Simulation summary

[PET-OMat-S (machine-learned potential)] NaIn2GaI4 (P2/m), neutral Na-on-Ga antisite defect (Na(Ga)), pure-element reservoirs, 32-atom supercell: formation energy = -1.82 eV